First-principles data

tetragonal Sm2TiAlO6 (P4/mmm, no. 123) | SevenNet-l3i5 (machine-learned potential) | lowest optical phonon at the zone centre (negative if imaginary) -61.94 cm⁻¹
CdZnSe2 (P3m1), on the lattice of CdZnS2 | PBE | shear modulus (Hill average) 7.79 GPa | Young's modulus (Hill average) 22.71 GPa | elastic constant C11 100.8 GPa | elastic constant C12 87.43 GPa | elastic constant C13 76.07 GPa
rock-salt PbSe (Fm-3m, no. 225) | PBEsol | lattice constant a 6.098 Å | density 8.384 g/cm³ | mean distance to the nearest neighbour 3.049 Å [experiment: a = 6.125 Å (cubic), density = 8.3 g/cm³ (rock salt, 300 K)]
orthorhombic Ni2InBi (Immm, no. 71) | PBE | calculated band gap 0.00 eV
Hf3SnO8 (P-4m2) | PBE (remark: doubtful: it includes the strain energy of another functional's geometry) | energy of formation -2.91 eV per atom
rhombohedral NiBr2 (R-3m, no. 166) | LDA | net moment 0.67 μB per atom
cubic AuPd2Ge (Fm-3m, no. 225) | r²SCAN | calculated band gap 0.00 eV
cubic Ba2Si (Fm-3m, no. 225), +1.5% biaxial strain in the (001) plane | PBE | volume 43.8 Å³ per atom
rutile TiO2 (P4_2/mnm, no. 136) | PBE | elastic constant C33 476.2 GPa | elastic constant C44 116.1 GPa | Poisson's ratio (Hill average) 0.282 [experiment: C33 = 480 GPa (rutile, 298 K), C44 = 123.9 GPa (rutile, single crystal), Poisson's ratio = 0.28 (rutile)]
cubic Pb2HfTiO6 (Fm-3m, no. 225), +0.75% biaxial strain in the (001) plane | PBE+U | energy relative to the unstrained cell 1.534 meV/atom | mean in-plane stress, positive in tension 2.402 GPa
SnGeSi2O8 (C2), -1.5% biaxial strain in the (001) plane | PET-MAD-S 1.6 (machine-learned potential) | volume 14.8 Å³ per atom
tetragonal ScInAl2N4 (I-4, no. 82) | PBEsol | energy of formation -1.15 eV per atom